Computed values

V$_6$CuAg$_3$ (space group #38) / r2SCAN meta-GGA / mean interatomic distance between copper and its 13 nearest neighbouring atoms 2.826 Å